At the DFT (PBEsol) level, S3W (space group P4/nmm) shows a formation energy of -0.1 eV per atom.

According to optB88-vdW, ScV2N2Cl (space group P-6m2) has a formation energy of -1.5 eV per atom.